compound & space group & system & theory & remark & result & experimental value \\
\hline
InCuAg$_2$ & P3m1, trigonal & 8 GPa & WC & doubtful & density of states within about 0.2 eV of the Fermi level 0.252 states/eV per atom; mean Fermi velocity 11.22 10⁵ m/s & - \\
Sn$_2$Mn$_3$Se$_2$ & R-3m, rhombohedral & - & GAM & - & density of states within about 0.2 eV of the Fermi level 0.724 states/eV per atom; spin polarisation near the Fermi level -12.97 %; largest spin moment on one atom 2.780 μB & - \\
Zr$_3$SeTe$_5$ & P3m1, trigonal & - & LDA & - & density of states within about 0.2 eV of the Fermi level 0.319 states/eV per atom & - \\
PdNiPt$_2$Zr$_4$ & Pm, monoclinic & under biaxial strain of +1.6% in the (001) plane & r²SCAN-L & - & density of states within about 0.2 eV of the Fermi level 0.784 states/eV per atom & - \\
Pt$_5$TiP & P4/mmm, tetragonal & under biaxial strain of +2% in the (001) plane & LDA & - & density of states within about 0.2 eV of the Fermi level 0.667 states/eV per atom & - \\
LaTeSe2O & P4/nmm & - & MVS & - & density of states within about 0.2 eV of the Fermi level 0.148 states/eV per atom & - \\
Zn$_2$Pt$_5$Nb & I4/mmm, tetragonal & - & WC & - & density of states within about 0.2 eV of the Fermi level 0.412 states/eV per atom & - \\
AuNi$_3$ & I4/mmm, tetragonal & - & r²SCAN & - & density of states within about 0.2 eV of the Fermi level 1.350 states/eV per atom; spin polarisation near the Fermi level -76.61 %; largest spin moment on one atom 0.729 μB & - \\
Co$_3$Ge & Cmcm, orthorhombic & spin polarisation off & r²SCAN & - & density of states within about 0.2 eV of the Fermi level 1.951 states/eV per atom; energy relative to the ferromagnetic start 282.2 meV per Co atom & - \\
MgCoGe & P4/nmm, tetragonal & at the lattice parameters of CoGaGe & vdW-DF2 & - & density of states within about 0.2 eV of the Fermi level 0.614 states/eV per atom; spin polarisation near the Fermi level 19.38 %; largest spin moment on one atom 0.279 μB & - \\
InPd$_2$Zn & Fm-3m, cubic & - & r²SCAN & - & density of states within about 0.2 eV of the Fermi level 0.348 states/eV per atom; mean Fermi velocity 10.29 10⁵ m/s; shear modulus (Hill average) 24.02 GPa; Young's modulus (Hill average) 68.29 GPa; elastic constant C11 152.7 GPa; elastic constant C12 142.0 GPa & - \\
PbIn$_2$Ni$_5$ & I4/mmm, tetragonal & - & LDA & - & density of states within about 0.2 eV of the Fermi level 0.633 states/eV per atom & - \\
Sr & Im-3m & - & PBEsol+D3(BJ) & - & density of states within about 0.2 eV of the Fermi level 1.041 states/eV per atom; mean Fermi velocity 3.153 10⁵ m/s; shear modulus (Hill average) 8.28 GPa; Young's modulus (Hill average) 20.71 GPa; elastic constant C11 17.20 GPa; elastic constant C12 12.13 GPa & Sr (α (A1), Fm-3m): shear modulus = 6.03 GPa (298 K), Young's modulus = 15.7 GPa (298 K) \\
Mo$_6$NbTi & P4/mmm, tetragonal & - & LDA (VWN) & - & density of states within about 0.2 eV of the Fermi level 0.619 states/eV per atom & - \\
Cr$_2$Y$_2$CSi$_2$ & C2/m, monoclinic & - & optB88-vdW & - & density of states within about 0.2 eV of the Fermi level 0.414 states/eV per atom & - \\
Pd$_3$Si & Pm-3m, cubic & - & LDA & - & density of states within about 0.2 eV of the Fermi level 0.291 states/eV per atom; mean Fermi velocity 2.315 10⁵ m/s & - \\
BiZn$_2$CdSb & P-3m1, trigonal & under biaxial strain of -0.5% in the (0001) plane & N12 & - & density of states within about 0.2 eV of the Fermi level 0.344 states/eV per atom; energy relative to the unstrained cell 0.459 meV/atom; mean in-plane stress, positive in tension -0.424 GPa & - \\
PbBaAs & P2$_1$/m, monoclinic & at the lattice parameters of BaSbAs & PBEsol & doubtful & density of states within about 0.2 eV of the Fermi level 0.631 states/eV per atom & - \\
SnNiCuAg & Pmmm, orthorhombic & at the lattice parameters of AgCuPdSn & PBEsol & - & density of states within about 0.2 eV of the Fermi level 0.513 states/eV per atom; mean Fermi velocity 6.334 10⁵ m/s; largest spin moment on one atom 0.000 μB & - \\
Sc2STe2 & R-3m & -1.6% biaxial strain in the (0001) plane & rev-vdW-DF2 & - & density of states within about 0.2 eV of the Fermi level 0.241 states/eV per atom; energy relative to the unstrained cell 3.959 meV/atom; mean in-plane stress, positive in tension -1.481 GPa & - \\
Bi$_2$Ca$_6$O & Fm-3m, cubic & - & PBEsol & - & density of states within about 0.2 eV of the Fermi level 0.781 states/eV per atom; shear modulus (Hill average) 19.64 GPa; Young's modulus (Hill average) 50.05 GPa; elastic constant C11 52.48 GPa; elastic constant C12 29.10 GPa; elastic constant C44 27.81 GPa & - \\
TaNbN2 & P-3m1 & +0.75% biaxial strain in the (11-20) plane & PBEsol & - & density of states within about 0.2 eV of the Fermi level 0.263 states/eV per atom; energy relative to the unstrained cell 2.155 meV/atom; mean in-plane stress, positive in tension 4.884 GPa & - \\
AuScMg & P-62m, hexagonal & - & r²SCAN-L & - & density of states within about 0.2 eV of the Fermi level 0.901 states/eV per atom & - \\
Cd3In & Pm-3m & - & r²SCAN-L & - & density of states within about 0.2 eV of the Fermi level 0.357 states/eV per atom; mean Fermi velocity 13.86 10⁵ m/s & - \\
2H-WSSe & - & - & r²SCAN+rVV10 & - & density of states within about 0.2 eV of the Fermi level 0.322 states/eV per atom & - \\
MnB & Cmcm, orthorhombic & - & r²SCAN & - & density of states within about 0.2 eV of the Fermi level 0.296 states/eV per atom; mean Fermi velocity 3.458 10⁵ m/s; spin polarisation near the Fermi level 2.25 %; largest spin moment on one atom 2.186 μB & - \\
Nb$_2$Ti$_2$C$_3$ & R-3m, rhombohedral & - & HSE06 & - & density of states within about 0.2 eV of the Fermi level 0.323 states/eV per atom & - \\
AlGa$_6$Mg & P4/mmm, tetragonal & 10 GPa & r²SCAN & - & density of states within about 0.2 eV of the Fermi level 0.325 states/eV per atom & - \\
RhLaSi$_2$ & Cmcm, orthorhombic & +2% uniaxial deformation along [010] & r²SCAN & - & density of states within about 0.2 eV of the Fermi level 0.504 states/eV per atom; energy relative to the unstrained cell 3.266 meV/atom; uniaxial stress, positive in tension 2.852 GPa & - \\
AlMn$_3$V$_2$ & P4/mmm, tetragonal & - & BLYP & doubtful & density of states within about 0.2 eV of the Fermi level 0.842 states/eV per atom; spin polarisation near the Fermi level -47.91 %; largest spin moment on one atom 1.971 μB & - \\
BiTh & R-3m, rhombohedral & - & PBEsol & - & density of states within about 0.2 eV of the Fermi level 1.062 states/eV per atom; mean Fermi velocity 5.464 10⁵ m/s & - \\
FeCoNi5 & Imm2 & on the lattice of FeNi5Pt & PBEsol & - & density of states within about 0.2 eV of the Fermi level 1.348 states/eV per atom; spin polarisation near the Fermi level -74.70 %; largest spin moment on one atom 2.688 μB & - \\